| compound | space group | system | method | remark | result |
|---|---|---|---|---|---|
| tetragonal AlFeGa₄ | I4/mcm | (110) surface plane | r2SCAN | on the first side of (110), N next to Al, H to Fe | barrier to splitting adsorbed NH3 in r2SCAN 1.07 eV; barrier to splitting gaseous NH3 in r2SCAN 0.36 eV; transition-state energy for splitting NH3 in r2SCAN 0.364 eV |
| CrB-type ScSi | - | (010) surface plane | r2SCAN | on (010), N next to Sc, H to Sc and Si | barrier to splitting adsorbed NH3 in r2SCAN 1.09 eV; barrier to splitting gaseous NH3 in r2SCAN 0.19 eV; transition-state energy for splitting NH3 in r2SCAN 0.188 eV |
| monoclinic As₂CoNiS₂ | P2₁ | (001) surface plane | r2SCAN | on (001), N next to Co, H to As | barrier to splitting adsorbed NH3 in r2SCAN 1.57 eV; barrier to splitting gaseous NH3 in r2SCAN 0.57 eV; energy of NH3's fragments side by side in r2SCAN 0.54 eV; transition-state energy for splitting NH3 in r2SCAN 0.571 eV |
| hexagonal AlN₃Ti₂V₂ | P6₃/mmc | (10-10) surface plane | r2SCAN | on (10−10), next to V | barrier to splitting adsorbed NH3 in r2SCAN 1.01 eV; barrier to splitting gaseous NH3 in r2SCAN 0.15 eV; transition-state energy for splitting NH3 in r2SCAN 0.151 eV |
| LaSn2 | Cmmm | (010) surface | r2SCAN | on (010), N next to La, H to La and Sn | barrier to splitting adsorbed NH3 in r2SCAN 1.44 eV; barrier to splitting gaseous NH3 in r2SCAN 0.70 eV; transition-state energy for splitting NH3 in r2SCAN 0.703 eV |
| monoclinic N₅Y₄Zr | C2/m | (31-2) surface plane | r2SCAN | on (31−2), N next to Y, H to N and Y | barrier to splitting adsorbed NH3 in r2SCAN 0.38 eV; transition-state energy for splitting NH3 in r2SCAN -0.288 eV |
| Sc5SbTe4 | R-3m | (01-12) surface | r2SCAN | on (01−12), next to Sc | barrier to splitting adsorbed NH3 in r2SCAN 1.08 eV; transition-state energy for splitting NH3 in r2SCAN -0.104 eV; energy of NH3's fragments side by side in r2SCAN -1.43 eV |
| Tm2V3Ge4 | Pnma | (010) surface | r2SCAN | on (010), N next to Tm and V, H to V | barrier to splitting adsorbed NH3 in r2SCAN 0.83 eV; transition-state energy for splitting NH3 in r2SCAN -0.385 eV |
| hexagonal ordered HfAs₀.₅P₀.₅ | P6₃/mmc | (0001) surface plane | r2SCAN | on (0001), next to Hf | barrier to splitting adsorbed NH3 in r2SCAN 0.89 eV; transition-state energy for splitting NH3 in r2SCAN -0.492 eV; energy of NH3's fragments side by side in r2SCAN -2.82 eV |
| Y4Zn3In | R-3m | (11-20) surface | r2SCAN | on (11−20), N next to Y, H to Y and Zn | barrier to splitting adsorbed NH3 in r2SCAN 0.94 eV; energy of NH3's fragments side by side in r2SCAN -1.83 eV; transition-state energy for splitting NH3 in r2SCAN -0.134 eV |
| rhombohedral N₂ScTi₂ | R-3m | (01-15) surface plane | r2SCAN | on (01−15), next to Ti | barrier to splitting adsorbed NH3 in r2SCAN 0.29 eV; transition-state energy for splitting NH3 in r2SCAN -0.608 eV; energy of NH3's fragments side by side in r2SCAN -3.39 eV |
| half-Heusler MgCuSb | F-43m | (110) surface | r2SCAN | on (110), N next to Mg, H to Sb | barrier to splitting adsorbed NH3 in r2SCAN 1.28 eV; barrier to splitting gaseous NH3 in r2SCAN 0.28 eV; transition-state energy for splitting NH3 in r2SCAN 0.278 eV |
| alpha-Ti | - | (0001) surface plane | r2SCAN | on (0001) | barrier to splitting adsorbed NH3 in r2SCAN 0.41 eV; transition-state energy for splitting NH3 in r2SCAN -0.596 eV; energy of NH3's fragments side by side in r2SCAN -3.05 eV |
| orthorhombic CoSi₂Tb | Cmcm | (110) surface plane | r2SCAN | on (110), nearest to Si and Tb | barrier to splitting adsorbed NH3 in r2SCAN 0.91 eV; energy of NH3's fragments side by side in r2SCAN -1.37 eV; transition-state energy for splitting NH3 in r2SCAN -0.137 eV |
| tetragonal HgTh₂ | I4/mcm | (211) surface plane | r2SCAN | on (211), next to Th | barrier to splitting adsorbed NH3 in r2SCAN 0.72 eV; energy of NH3's fragments side by side in r2SCAN -2.04 eV; transition-state energy for splitting NH3 in r2SCAN -0.254 eV |
| Y4Ga12Al | Im-3m | (111) surface | r2SCAN | on (111), N next to Y, H to Ga and Y | barrier to splitting adsorbed NH3 in r2SCAN 1.37 eV; barrier to splitting gaseous NH3 in r2SCAN 0.20 eV; transition-state energy for splitting NH3 in r2SCAN 0.201 eV |